Formula  Space group  Case  Functional  Remark  Result
Cu2CdSnTe4  I-42m  Na substituting for Cu, 1 in 8  DFT (PBEsol)  -  substitution energy -0.72 eV
Hf2Zr3S7Se3  -  sheet  DFT (PBEsol)  doubtful: it relaxed to a cell whose proportions differ from the given one's by over 8%  conduction band minimum below the vacuum level 5.23 eV
Zn2Hg2S3Se  Pm  -  Hartree-Fock  -  computed Eg 7.44 eV
Co2B  I4/mcm  substitutional Sc on the Co site, 1-in-16 replacement  DFT (PBEsol)  -  substitution energy -0.04 eV
MnCu3Al4(1 1 0) surface  P4/mmm  slab thickness = 4.1 Å  hybrid DFT (HSE06)  doubtful: it includes the strain energy of another functional's geometry  γ_surf 1.02 J/m2
Na3NbS2Se2  Fmm2  Bi substituting for Se, 1 in 8  DFT (PBEsol)  -  computed largest gap near EF 0.715 eV; computed E_LUMO − E_HOMO 0.058 eV
SrCdNi6O8  Pm-3  -  PET-OMAD-S (machine-learned potential)  -  cell volume per atom 10.1 A^3/atom
CaGa2SiN4(1 0 0) surface  I-42m  slab thickness = 4.9 Å  hybrid DFT (HSE06)  -  computed Eg 1.20 eV